Calculated properties

Sb5Te2 in I4/mmm; LDA; heat of formation 0.16 eV/atom
PtReHf2 in P4/mmm; HSE06; heat of formation -0.88 eV/atom
PdCrSe4 in P2/m, spins ferromagnetic; r²SCAN+rVV10 (remark: doubtful: it includes the strain energy of another functional's geometry); heat of formation -0.48 eV/atom
C17H15NO4 in P1; PBEsol+D3(BJ) (remark: doubtful: it includes the strain energy of another functional's geometry); heat of formation -0.05 eV/atom
FeNb2S6 in Cm, Cm order with 56% unlike pairs; r²SCAN+D3(BJ); heat of formation -1.00 eV/atom
CuNiCo4 in P3m1; r2SCAN; heat of formation 0.04 eV/atom
AlRh7 in Fm-3m; N12; heat of formation -0.27 eV/atom
SnCdCl6 in R-3; mBEEF; heat of formation -1.12 eV/atom
Ni4Fe3Mo2 in C2/m; PBEsol; heat of formation -0.02 eV/atom
V3MnIr4 in Cmmm; PBEsol; heat of formation -0.46 eV/atom
GeSnC in I-4m2; PET-OMAD-S (machine-learned potential); heat of formation 0.65 eV/atom
NiAs-type SnIr; SCAN (remark: doubtful: it includes the strain energy of another functional's geometry); heat of formation -0.25 eV/atom
Co4Ta3Ge2Si2 in Immm; r²SCAN+rVV10; heat of formation -0.44 eV/atom
NbWIrCu in Pmm2; PET-OMat-S (machine-learned potential); heat of formation -0.09 eV/atom
WMnCaO6 in P312; LAK (remark: doubtful: it includes the strain energy of another functional's geometry); heat of formation -2.59 eV/atom
Yb2H3Br in P-3m1; SevenNet-0 (machine-learned potential); heat of formation -1.07 eV/atom
Mg4GaPb in Fd-3m; r2SCAN; heat of formation -0.14 eV/atom
Sn2Ni4Nd in I4/mcm; PBE; heat of formation -0.41 eV/atom
AgNi6Ir in P4/mmm; PBEsol; heat of formation 0.12 eV/atom
In2Cu2Pd3 in C2/m; r2SCAN; heat of formation -0.35 eV/atom
Ni4LaSi in Cmmm; BLYP (remark: doubtful: it includes the strain energy of another functional's geometry); heat of formation -0.44 eV/atom
Pb5SnS3TeSe2 in Cm; WC (remark: doubtful: it includes the strain energy of another functional's geometry); heat of formation -0.55 eV/atom
HfAg2Rb2S4 in C222; rMS-RPBEl; heat of formation -1.01 eV/atom
Zn2PdIr2FeTi2 in P-4m2; HSE06; heat of formation -0.57 eV/atom
In2Ba in Imma; PBEsol; heat of formation -0.55 eV/atom
TaMoSeTe3 in P3m1; LDA (remark: doubtful: it includes the strain energy of another functional's geometry); heat of formation -0.34 eV/atom
Al2Co3W in P4/mmm; TM; heat of formation -0.38 eV/atom
Bi2InZr2Hf4 in Amm2; HSE06; heat of formation -0.29 eV/atom
Al7PAs6 in R3m; LDA (remark: doubtful: it includes the strain energy of another functional's geometry); heat of formation -0.48 eV/atom
As6WO12 in R-3; r2SCAN; heat of formation -1.51 eV/atom
GaCo3Ti2 in R-3m; SevenNet-l3i5 (machine-learned potential); heat of formation -0.40 eV/atom
HfTa2S4Te2 in P3m1; GAM (remark: doubtful: it includes the strain energy of another functional's geometry); heat of formation -0.46 eV/atom